Calculated properties

| Crystal | Symmetry | Case | Method | Remark | Result | experiment |
|---|---|---|---|---|---|---|
| ordered Mg0.75Cd0.25Te | P-43m | - | PET-MAD-S 1.6 (machine-learned potential) | - | direction-averaged lattice contribution to the thermal conductivity at room temperature 6.900 W/m-K; directionally averaged lattice thermal conductivity at room temperature without isotope scattering 7.102 W/m-K | - |
| ordered K0.25Rb0.75AgSe | I4mm | sheared by +1.8% between the [001] and [110] axes | optPBE-vdW | - | computed smallest direct gap 0.482 eV | - |
| Cs2Rb3AgO2Te | Pmm2 | - | DFT-PBEsol | - | bulk modulus K 21 GPa | - |
| V2MoO8 | Cmm2 | -0.75% uniaxial strain parallel to [010] | DFT-PBEsol | doubtful | mean electronic dielectric constant ε∞ 6.357; n∞ (orientational average) 2.521 | - |
| ordered Zn0.5Cd0.5S0.25Se0.25Te0.5 | Fmm2 | - | DFT (LDA) | - | volume 27 Å³/atom | - |
| ordered InP0.875As0.125 | R3m | - | DFT-PBEsol | - | elastic-constant Debye temperature TD 285.9 K | - |
| Y2GaSi2 | Immm | - | HSE12s | - | min. optical phonon freq. at Γ (imag. as negative) 115.7 cm-1 | - |
| Cd3S2Se | Immm | - | DFT (LDA) | - | average DOS within approximately ±0.2 eV of the Fermi level 0.226 states/eV per atom | - |
| In2BiSe | R-3m | - | OFR2 | - | enthalpy of formation -0.2 eV per atom | - |
| TaNbSi3C5 | P3m1 | P = 1.5 GPa | HISS+SOC | - | volume 12 Å³/atom | - |
| Cs3Ag2AuCl6 | C2/m | - | hybrid DFT (HSE06) | - | min. optical phonon freq. at Γ (imag. as negative) 16.87 cm-1 | - |
| Mg2Hg2ZnS5 | R3m | -2.25% biaxial strain in the (11-20) plane | MACE-MPA-0 (machine-learned potential) | without LO-TO splitting | highest-frequency Γ mode without LO–TO splitting 365 cm-1 | - |
| BaMg3Te4 | Pm-3m | - | CAM-B3LYP | - | computed band-gap energy 2.8 eV | - |
| chalcopyrite ZnSiAs2 | - | - | vdW-DF-cx | - | computed smallest direct gap 0.953 eV | smallest direct gap = 2.12 eV (300 K, reflectance spectra) |
| CaMnF6 | R-3 | - | SevenNet-l3i5 (machine-learned potential) | - | volume 17 Å³/atom | - |
| KLi2Ag2NBr2 | R-3m | - | optB88-vdW | - | computed band-gap energy 0.4 eV | - |